Simulation summary

At the HSE06 level, substitutional rhodium on the silicon site (RhSi) in 4H-SiC (4H polytype, charge 0, spin 1/2, on the hexagonal site of Si, about Cs symmetry, nucleus: Si with 4 C at 1.87 to 1.89 Å, 3.12 Å from the atom with the most spin, mean of 2 alike) (remark: the isotropic part lacks core polarization) shows a ²⁹Si A-tensor principal component of least magnitude of -19.0 MHz, a ²⁹Si hyperfine parameter A$_{2}$ (principal values ordered by magnitude) of -19.6 MHz and a silicon-29 hyperfine interaction along the principal axis of strongest coupling of -23.8 MHz.